DFT results

[r2SCAN + spin-orbit coupling] Ac2CN2S2 (C2/m): valence-band spin-splitting energy = 0.00 meV, valence-band linear Rashba/Dresselhaus spin-splitting coefficient = 0.00 eV Å, spin-orbit-induced spin splitting in the conduction band = 0.00 meV, spin-splitting parameter α of the conduction band = 0.00 eV Å
[r2SCAN + spin-orbit coupling] Ac3O4Br (Cmcm): valence-band spin-splitting energy = 0.00 meV, valence-band linear Rashba/Dresselhaus spin-splitting coefficient = 0.00 eV Å, spin-orbit-induced spin splitting in the conduction band = 0.00 meV, spin-splitting parameter α of the conduction band = 0.00 eV Å
[r2SCAN + spin-orbit coupling] C10H16O4 (P21): valence-band spin-splitting energy = 1 meV, spin-orbit-induced spin splitting in the conduction band = 0.00 meV
[r2SCAN + spin-orbit coupling] LiN2H6Cl (C2/c): valence-band spin-splitting energy = 0.00 meV, valence-band linear Rashba/Dresselhaus spin-splitting coefficient = 0.00 eV Å, spin-orbit-induced spin splitting in the conduction band = 0.00 meV, spin-splitting parameter α of the conduction band = 0.00 eV Å
[r2SCAN + spin-orbit coupling] C15H13FN2O3 (P-1): valence-band spin-splitting energy = 0.00 meV, valence-band linear Rashba/Dresselhaus spin-splitting coefficient = 0.00 eV Å, spin-orbit-induced spin splitting in the conduction band = 0.00 meV, spin-splitting parameter α of the conduction band = 0.00 eV Å
[r2SCAN + spin-orbit coupling] ReBa2KO6 (P21/c): valence-band spin-splitting energy = 0.00 meV, valence-band linear Rashba/Dresselhaus spin-splitting coefficient = 0.00 eV Å, spin-orbit-induced spin splitting in the conduction band = 0.00 meV, spin-splitting parameter α of the conduction band = 0.00 eV Å
[r2SCAN + spin-orbit coupling] HgPbLi2Br6 (R3): valence-band spin-splitting energy = 97 meV, spin-orbit-induced spin splitting in the conduction band = 37 meV, spin-splitting parameter α of the conduction band = 0.32 eV Å
[r2SCAN + spin-orbit coupling] HgCa2K3F9 (P-3m1): valence-band spin-splitting energy = 0.00 meV, valence-band linear Rashba/Dresselhaus spin-splitting coefficient = 0.00 eV Å, spin-orbit-induced spin splitting in the conduction band = 0.00 meV, spin-splitting parameter α of the conduction band = 0.00 eV Å
[r2SCAN + spin-orbit coupling] Ge(PO4)F (Pnma): valence-band spin-splitting energy = 0.00 meV, valence-band linear Rashba/Dresselhaus spin-splitting coefficient = 0.00 eV Å, spin-orbit-induced spin splitting in the conduction band = 0.00 meV, spin-splitting parameter α of the conduction band = 0.00 eV Å
[r2SCAN + spin-orbit coupling] Ba3Na3As2P (P-62m): valence-band spin-splitting energy = 0.00 meV, spin-orbit-induced spin splitting in the conduction band = 0.00 meV
[r2SCAN + spin-orbit coupling] HfSrSi3O9 (P-6c2): valence-band spin-splitting energy = 4 meV, spin-orbit-induced spin splitting in the conduction band = 0.00 meV
[r2SCAN + spin-orbit coupling] ZrF4 (zirconium tetrafluoride) (Ccce): valence-band spin-splitting energy = 0.00 meV, valence-band linear Rashba/Dresselhaus spin-splitting coefficient = 0.00 eV Å, spin-orbit-induced spin splitting in the conduction band = 0.00 meV, spin-splitting parameter α of the conduction band = 0.00 eV Å
[r2SCAN + spin-orbit coupling] MgZrS3O12 (R3c): valence-band spin-splitting energy = 0.00 meV, spin-orbit-induced spin splitting in the conduction band = 0.00 meV
[r2SCAN + spin-orbit coupling] C7H4F2O2 (P21/c): valence-band spin-splitting energy = 0.00 meV, valence-band linear Rashba/Dresselhaus spin-splitting coefficient = 0.00 eV Å, spin-orbit-induced spin splitting in the conduction band = 0.00 meV, spin-splitting parameter α of the conduction band = 0.00 eV Å
[r2SCAN + spin-orbit coupling] CaThSi2O7 (C2): valence-band spin-splitting energy = 100 meV, spin-orbit-induced spin splitting in the conduction band = 5 meV, spin-splitting parameter α of the conduction band = 0.18 eV Å
[r2SCAN + spin-orbit coupling] C12H10AgN5O3 (P-1): valence-band spin-splitting energy = 0.00 meV, valence-band linear Rashba/Dresselhaus spin-splitting coefficient = 0.00 eV Å, spin-orbit-induced spin splitting in the conduction band = 0.00 meV, spin-splitting parameter α of the conduction band = 0.00 eV Å
[r2SCAN + spin-orbit coupling] AlBiF6 (R-3): valence-band spin-splitting energy = 0.00 meV, valence-band linear Rashba/Dresselhaus spin-splitting coefficient = 0.00 eV Å, spin-orbit-induced spin splitting in the conduction band = 0.00 meV, spin-splitting parameter α of the conduction band = 0.00 eV Å
[r2SCAN + spin-orbit coupling] K3LaB2O6 (Pnnm): valence-band spin-splitting energy = 0.00 meV, valence-band linear Rashba/Dresselhaus spin-splitting coefficient = 0.00 eV Å, spin-orbit-induced spin splitting in the conduction band = 0.00 meV, spin-splitting parameter α of the conduction band = 0.00 eV Å
[r2SCAN + spin-orbit coupling] LaNpO6H2 (P-1): valence-band spin-splitting energy = 0.00 meV, valence-band linear Rashba/Dresselhaus spin-splitting coefficient = 0.00 eV Å, spin-orbit-induced spin splitting in the conduction band = 0.00 meV, spin-splitting parameter α of the conduction band = 0.00 eV Å
[r2SCAN + spin-orbit coupling] Ga2O3 (R3m): valence-band spin-splitting energy = 0.00 meV, spin-orbit-induced spin splitting in the conduction band = 0.00 meV
[r2SCAN + spin-orbit coupling] Ga3In2La3O12 (Ia-3d): valence-band spin-splitting energy = 0.00 meV, valence-band linear Rashba/Dresselhaus spin-splitting coefficient = 0.00 eV Å, spin-orbit-induced spin splitting in the conduction band = 0.00 meV, spin-splitting parameter α of the conduction band = 0.00 eV Å
[r2SCAN + spin-orbit coupling] SnY3Tl3S8 (R-3m): valence-band spin-splitting energy = 0.00 meV, valence-band linear Rashba/Dresselhaus spin-splitting coefficient = 0.00 eV Å, spin-orbit-induced spin splitting in the conduction band = 0.00 meV, spin-splitting parameter α of the conduction band = 0.00 eV Å
[r2SCAN + spin-orbit coupling] Ga3LaSrO7 (Cmm2): valence-band spin-splitting energy = 0.00 meV, spin-orbit-induced spin splitting in the conduction band = 0.00 meV
[r2SCAN + spin-orbit coupling] Ga3InTe4 (P63mc): valence-band spin-splitting energy = 0.00 meV, spin-orbit-induced spin splitting in the conduction band = 0.00 meV, spin-splitting parameter α of the conduction band = 0.21 eV Å